crystal	space group	case	theory	remark	⁹¹Zr isotropic hyperfine coupling constant [MHz]
monoclinic ZrO2	P21/c	Mo on Zr's site, charge -1, spin 3/2, about C1 symmetry, nucleus: Zr with 7 O at 2.06 to 2.27 Å, 3.18 Å from the atom with the most spin	HSE06	hardly checked against measurements for such a metal; the isotropic part is numerically unsure by about 3 MHz; the isotropic part lacks core polarization	-4.21
ordered Hf0.5Zr0.5O2	Pc	nearest-neighbor C_O–Si_Hf pair, polar orthorhombic phase, Hf and Zr in alternate (001) planes, charge -1, spin 1/2, on the O site with 2 Hf and 2 Zr at a mean 2.19 Å, about C1 symmetry, nucleus: Zr with 6 O at 2.04 to 2.28 Å and 1 C at 2.33 Å, 2.33 Å from the atom with the most spin	r²SCAN on HSE06 geometries	this charge is never the stable one; the isotropic part is numerically unsure by about 3 MHz; the isotropic part lacks core polarization; in a test radical the isotropic part was over 25% off the all-electron value	-26.7
wurtzite AlN	-	nearest-neighbor Hf_Al–Zr_Al pair, charge +1, spin 1/2, about C1 symmetry, nucleus: Zr with 4 N at 2.04 to 2.10 Å, part of the defect and with the most spin	DD-PBE0 on HSE06 geometries	hardly checked against measurements for such a metal; much of the isotropic part may be the PAW potential's error; the isotropic part is numerically unsure by about 3 MHz; the orbital term is left out, and may be large; the isotropic part lacks core polarization	-10.7
zircon-type ZrSiO4	-	nearest-neighbor Va_O–H_i pair, charge 0, spin 1/2, about Cs symmetry, nucleus: Zr with 7 O at 2.09 to 2.30 Å and 1 H at 2.36 Å, 3.76 Å from the atom with the most spin	HSE06	hardly checked against measurements for such a metal; this charge is never the stable one; much of the isotropic part may be the PAW potential's error; the isotropic part is numerically unsure by about 3 MHz; the orbital term is left out, and may be large; the isotropic part lacks core polarization	13.3
hexagonal La2O3	P-3m1	nearest-neighbor Zr_La–O_i pair, charge 0, spin 1/2, about Cs symmetry, nucleus: Zr with 5 O at 2.01 to 2.13 Å, part of the defect, 3.33 Å from the atom with the most spin	DD-PBE0 on HSE06 geometries	this charge is never the stable one; the isotropic part is numerically unsure by about 3 MHz; the isotropic part lacks core polarization	2.86
bixbyite In2O3	Ia-3	Zr on In's site next to a vacancy of In, charge -1, spin 1/2, on the In site with 6 O at a mean 2.18 Å and the In site with 6 O at a mean 2.19 Å, about C1 symmetry, nucleus: Zr with 6 O at 1.97 to 2.26 Å, part of the defect, 5.37 Å from the atom with the most spin	PBEsol on HSE06 geometries	this charge is never the stable one; the isotropic part is numerically unsure by about 3 MHz; the isotropic part lacks core polarization	0.23
cubic Y2O3	-	nearest-neighbor Zr_Y–Zr_Y pair, charge -1, spin 1/2, on the Y site with 6 O at a mean 2.28 Å and the Y site with 6 O at a mean 2.28 Å, about C1 symmetry, nucleus: Zr with 6 O at 2.16 to 2.26 Å, part of the defect and with the most spin	HSE06	hardly checked against measurements for such a metal; much of the isotropic part may be the PAW potential's error; the isotropic part is numerically unsure by about 3 MHz; the orbital term is left out, and may be large; the isotropic part lacks core polarization	-69.1